compound; system; theory; remark; initial-state shift in the 2p binding energy of one aluminum atom caused by the defect centered 1.7 Å away [eV]; initial-state shift in the 2p binding energy of one gallium atom caused by the defect centered 1.8 Å away [eV]; initial-state shift in the 2p binding energy of one aluminum atom caused by the defect centered 2.2 Å away [eV]; initial-state shift in the 1s binding energy of one oxygen atom caused by the defect centered 2.6 Å away [eV]; initial-state shift in the 1s binding energy of one oxygen atom caused by the defect centered 2.8 Å away [eV]; change in O 1s binding energy on introducing the defect (initial-state model, 2-atom average at 2.9 Å from the defect centre) [eV]
Al2O3 on GaN(0001); "O vacancy (charge 0; 1.1 Å into the amorphous Al2O3 from the interface at the Ga face (0001) of GaN; nearest its centre are Al at 1.7 Å, Ga at 1.8 Å and Al at 2.2 Å) in a stack"; PBEsol on HSE06 geometries; "atoms' shifts narrowly missed their lab check; one small model of the interface; the glass has partly ordered"; 0.14; -0.09; 0.09; 0.26; 0.20; 0.18